Ba2PtF6 (space group No. 139) was studied in r2SCAN (remark: doubtful: a missing or small moment may come from starting with too little spin, or none), where its formation energy equals -3.08 eV per atom.
Within PBE+U, BaFeNO5 (space group No. 8) is found to have a net magnetic moment of 0.62 μB per atom.